Simulation summary

When Ca2FeSbO6 (P21/c) is calculated with r2SCAN+U, the largest atomic moment is 4.02 μB, the magnetisation is 0.00 T and the lead of parallel spins over the best other order is -23 meV per magnetic atom.

When Be8NiSi7As12P4 (P1) is calculated with r2SCAN meta-GGA (remark: the magnetic order is undecided), the largest atomic moment is 0.78 μB, the magnetisation is 0.03 T, the size of the spin polarisation at Fermi level is 48 % and the lead of parallel spins over the best other order is -16 meV per magnetic atom.

We ran HSE06 hybrid DFT on Ga7Fe8CuTe8O48 (P312) (remark: the magnetic order is undecided) and found that its largest atomic moment is 4.14 μB, its magnetisation is 0.28 T and its lead of parallel spins over the best other order is -28 meV per magnetic atom.

When Mn2TaSe6 (R-3) is calculated with r2SCAN+rVV10, the largest atomic moment is 3.58 μB, the magnetisation is 0.41 T, the size of the spin polarisation at Fermi level is 100 % and the lead of parallel spins over the best other order is 14 meV per magnetic atom.